First-principles data

crystal, symmetry, system, theory, result
zinc-blende Si0.5Ge0.5, F-43m, (001)-plane biaxial strain: -1%, GFN1-xTB (tight binding), mean atomic volume 22.9 Å³ per atom
MgAgAs-type LuAuSn, -, -, LDA, ΔE_f -0.89 eV atom⁻¹